Calculated properties

Within r²SCAN+rVV10, a free-standing (110) film of 6 cation layers cut from rutile (P42/mnm) TiO2 (2×1 cell, bare, doped with 1 Ge for Ti per 38 Å² cell, dopants in the second cation layer) (remark: not checked against measurements; the k-mesh can miss a band edge) is found to have an ionisation energy (face near the dopants) of 7.59 eV, an ionisation energy (far face) of 7.62 eV, an electron affinity (face near the dopants) of 5.40 eV, an electron affinity (far face) of 5.42 eV and a theoretical band gap (counting any surface states) of 2.19 eV. Within ωB97M-V//ωB97X-D3(BJ), the pre-reaction complex of the gas-phase protolysis Ti(CH₃)Cl₃ + CH₃OH → Ti(CH₃O)(CH₃)Cl₂ + HCl (total electron spin 0) (remark: not checked against measurements) is found to have an enthalpy at 298 K relative to the separated reactants of -45.5 kJ/mol. Indium on the phosphorus site in zincblende InP (space group F4̄3m, #216) (spin magnetic moments of 0 and 1 μB in charge states +4 and +3, respectively) was studied in DD-r²SCAN (remark: one charge is never the lowest (negative U); one vibration describes it poorly; such values missed their lab check), where its Huang Rhys factor (charge +4, from the geometry of charge +3) equals 49, its effective phonon energy (charge +4, along the +4/+3 configuration coordinate) equals 11 meV, its Huang Rhys factor (charge +3, from the geometry of charge +4) equals 67 and its effective phonon energy (charge +3, along the +4/+3 configuration coordinate) equals 8 meV. The band of the C-H stretch of CH bonded to two C (5 modes per cell) at the reacting site after the step O-H* + SiPh(OMe)3 → O-SiPh(OMe)2* + MeOH on hydroxylated α-Al₂O₃(0001) slab bearing 15.3 bridging OH per square nanometer of surface (slab model with a cell area of 1.4 nm²) was studied in rev-vdW-DF2 (remark: such values missed their lab check in r2SCAN+rVV10; the product may have lower forms), where its harmonic wavenumber (intensity-weighted mean) equals 3080 cm-1.